crystal; space group; case; functional; remark; result
amorphous InGaZnO4 with a low mass density of 5.24 g cm⁻³; -; "O atom (bonded to 2 In and 1 Zn; 2.94 Å from the defect) at an O vacancy holding two H (charge 0; as two H on metals; the missing O was bonded to 1 In, 1 Ga and 1 Zn; nearest metals Ga at 1.7 Å, Zn at 2.0 Å, In at 2.6 Å, Zn at 3.0 Å and In at 3.6 Å)"; LAK on r2SCAN geometries; "such values missed their lab check; a learned potential made the glass; includes a lasting rearrangement of the glass; the sign means little, as η is near 1"; NQCC C_Q for ¹⁷O -5.52 MHz
beta-Ga2O3; -; Ga_i-Ca_Ga complex, net charge +1, electron spin 1/2, host Ga site with 6 bonds to O averaging 2.00 Å, symmetry close to C1; DD-PBE0 on HSE06 geometries; this charge is never the stable one; "total net spin on calcium atoms 0.00 electrons; total net spin on gallium atoms 0.51 electrons; total net spin on oxygen atoms 0.49 electrons"
tantalum arsenide TaAs; No. 109; isolated 0.59 nm thick (001) slab, non-symmetric slab, 4 layers of atoms, tantalum-terminated upper face decorated with ordered hydrogen adatoms at an areal density of 8.4 nm⁻²; r2SCAN; "not checked against measurements; magnetic here, unlike the bulk, perhaps spuriously"; E_ads per H atom (vs. ½ H2, negative = exothermic, ZPE excluded) -1.02 eV
diamond cubic Si; Fd-3m; Pt on Si's site next to Te on Si's site, charge +1, spin 1/2, about Cs symmetry, nucleus: Si with 4 Si at 2.35 to 2.36 Å, 5.88 Å from the atom with the most spin, mean of 2 alike; r2SCAN on HSE06 geometries; -; Voronoi spin population of the atom 0.032 electrons
Ge; -; Te_Ge, charge state q = 0; PBEsol; from a small supercell, whose images affect the defect strongly; interatomic separation r(Te-Ge) for the 4 Ge atoms closest to Te 2.72 Å
In-Ga-Zn oxide (amorphous, 1:4:1 metal atomic ratio); -; O atom (bonded to 2 Ga and 1 Zn at 1.85 to 1.99 Å), undefected host, quenched structure no. 8; LAK on r2SCAN geometries; "such values missed their lab check; a learned potential made the glass"; NQCC C_Q for ¹⁷O 5.33 MHz
gallium zinc oxide (amorphous, 1 Ga per 5 Zn); -; "O atom (bonded to 1 Ga and 3 Zn; 3.34 Å from the defect) at interstitial H (charge -1; as a hydroxyl; nearest metals Zn at 2.5 Å, Zn at 2.5 Å, Zn at 2.8 Å, Zn at 2.9 Å and Ga at 3.0 Å)"; HSE06 on r2SCAN geometries; "such values missed their lab check; a learned potential made the glass; metals trap two of the electrons, and in HSE06 such forms are almost never as stable as charge +1; includes a lasting rearrangement of the glass"; NQCC C_Q for ¹⁷O 3.55 MHz
Si(OH)3–GeH3 + H3O⁺(aq) (Si–Ge acid hydrolysis, SiGe cluster model); -; 3 additional explicit water molecules, 1 M etchant, associative mechanism; LC-ωPBE-D3(BJ)/SMD//B3LYP-D4; "this method missed its lab check; the change with temperature is unreliable; probably too high, as the hydronium must stay beside the bond; ωB97M-V's barriers for Ge and SiGe are far above those from measured etch rates"; "log10 of the Eyring rate constant per bond (s⁻¹) at 80 °C and 1 M etchant -9.8; log10 of the Eyring rate constant per bond (s⁻¹) at 160 °C and 1 M etchant -7.6"